Simulation summary

compound & symmetry & functional & incompressibility [GPa] \\
\hline
CaBiZnVO6 & P21 & r2SCAN meta-GGA & 118 \\